MgY<sub>2</sub>InO in P4/mmm was studied in HSE06 (remark: doubtful: the cell and its end members may not have kept one structure), where its energy of mixing from MgY3O and MgIn3O in the Pm-3m structure equals -240.2 meV/atom. MgYIn<sub>2</sub>O in P4/mmm was studied in BEEF-vdW (remark: doubtful: the cell and its end members may not have kept one structure), where its energy of mixing from MgY3O and MgIn3O in the Pm-3m structure equals -243.0 meV/atom.